Simulation summary

Compound; Space group; Theory; Result
tetragonal AsP3Rh7; P4/nmm; DFT (r2SCAN); "ρ 8.87 g cm⁻³; energy above the convex hull of competing phases 54 meV/atom; E_coh 5.38 eV per atom; D(E_F) 0.38 per eV per atom"
LuNi3B2; Cmmm; DFT (r2SCAN); total magnetic moment per atom 0.00 μ_B/atom